transition-state theory on HSE06-D3(BJ)//r2SCAN+rVV10 run on α-cristobalite SiO2(101) at a hydroxyl coverage of 4.9 nm⁻² (one OH per silanol Si), reaction Si-O-H* + ZrCl4 → Si-O-ZrCl3* + HCl (next cycle's ligand exchange; following O-H* + SiCl4 → O-SiCl3* + HCl and then O-SiCl3* + H2O → O-SiCl2(OH)* + HCl and then O-SiCl2(OH)* + H2O → O-SiCl(OH)2* + HCl and then O-SiCl(OH)2* + H2O → O-Si(OH)3* + HCl; the grafted Si is bonded to one O of the surface), 1.63 nm² cell (remark: r2SCAN+rVV10 missed its lab check on barriers) finished: log10 of the rate constant of crossing the barrier in s⁻¹ (from the adsorbed state, 100 °C) = 2.5, log10 of the rate constant of crossing the barrier in s⁻¹ (from the adsorbed state, 200 °C) = 4.7, log10 of the rate constant of crossing the barrier in s⁻¹ (from the adsorbed state, 300 °C) = 6.2, log10 of the rate constant of crossing the barrier in s⁻¹ (from the adsorbed state, 400 °C) = 7.2